MS-PBEl gives S on the Te site (S_Te) (site 2 of 7) in Sn3Ge5SeTe7 [P1] (1 in 14) (remark: doubtful: it includes the strain energy of another functional's geometry) an energy of substitution of 0.1 eV.
PET-OMat-S (machine-learned potential) gives Al substituting for Si (5-fold site) in TbIrSi3 [I4mm] (1 in 15) an energy of substitution of 0.3 eV.
HSE06 hybrid DFT predicts that Mn on the Mo site (Mn_Mo) in β-MoGe2 [I4/mmm] (1 in 9) has an energy of substitution of 1.8 eV.
r2SCAN meta-GGA predicts that Re on the Mo site (Re_Mo) in MoCoGa [F-43m] (1 in 8) (remark: doubtful) has an energy of substitution of 0.8 eV.
DFT (PBEsol) predicts that K replacing Ti in cubic Laves phase TiCo₂ (1 in 8) has an energy of substitution of 5.3 eV.
DFT (PBEsol) gives Hf on the vanadium site (Hf_V) in A15 V3Co (1 in 24) an energy of substitution of 0.8 eV.
PBEsol+D3 predicts that I substituting for Se (next to 4 Zn) in HgZn2SeTe2 [P3m1] (1 in 6) has an energy of substitution of 0.8 eV.
r2SCAN+SOC gives I substituting for S (3-fold site) in Bi3S4 [R-3m] (1 in 16) (remark: doubtful: it includes the strain energy of another functional's geometry) an energy of substitution of 0.2 eV.